First-principles data

We ran r2SCAN+rVV10 on orthorhombic TaPtTe5 (Cmcm, No. 63) and found that its plasma frequency along the direction where it is highest is 4.22 eV and its ωp,max/ωp,mid is 1.4.
Experimentally, Sb2Te3 (R-3m) has a hole mass of 0.34 m_e (lower valence band, pocket principal axis m2). We ran DFT (r2SCAN) on monoclinic Sb2Te3 (C2/m, No. 12) and found that its electron DOS mass is 0.38 m_e, its lightest-direction me* (r2SCAN) is 0.05 m_e, its largest principal electron effective mass (r²SCAN) is 1.21 m_e, its interband spacing to the next-higher band at the electron band edge is 0.94 eV, its density of states effective mass of holes mdh is 0.48 m_e and its smallest principal effective mass of holes is 0.12 m_e.
When hexagonal SrBeSi (P6_3/mmc, No. 194) is calculated with hybrid DFT (HSE06), the computed band gap is 0.00 eV.
We ran hybrid DFT (HSE06) on cubic K2PtBr6 and found that its computed band gap is 1.93 eV.
When LiAcSb2 (P4/nmm) is calculated with r2SCAN+rVV10, the D_calc is 6.97 g/cc, the decomposition energy (negative if stable) is -42 meV/atom, the cohesive energy is 3.81 eV/atom and the density of states at the Fermi energy is 0.19 per eV per atom.
When monoclinic Na2CaTe2O8 (P2, No. 3) is calculated with DFT (r2SCAN), the computed band gap is 2.51 eV.
We ran linear response in PBEsol on L12 Zr3Al and found that its electron-phonon interaction constant λ is 0.41.
We ran PBEsol, harmonic on TiTe (P-6m2) (element: Te) and found that its PBEsol rms displacement of Te along one axis at 298 K is 0.067 angstrom.
When tetragonal Mg2HgAl (P4/mmm, No. 123) is calculated with DFT (r2SCAN), the width of the hyperbolic energy window is 0.00 eV, the CIE 1976 a,b chroma is 6, the L* is 88, the redness (a*) is 4, the b* value is -4 and the minimum plasma energy over polarizations is 8.70 eV.
When hexagonal Na6SnSb (P-6m2, No. 187) is calculated with DFT (r2SCAN), the D_calc is 2.61 g/cc, the decomposition energy (negative if stable) is 34 meV/atom, the cohesive energy is 1.90 eV/atom and the density of states at the Fermi energy is 0.38 per eV per atom.
We ran r2SCAN with independent particles and G0W0's gap on K2CdGe2F12 (P-4) (gap: G0W0, wavelength: 193, thickness: 500) and found that its variation of the optical absorption onset with polarisation is 0.20 eV, its absorption coefficient at 193 nm is 0.00 per μm, its ε∞ (IPA) is 1.84 and its Abbe number (νd) is 146.0.
We ran hybrid DFT (HSE06) on trigonal ZrSnS4 (P-3m1, No. 164) and found that its computed band gap is 1.76 eV.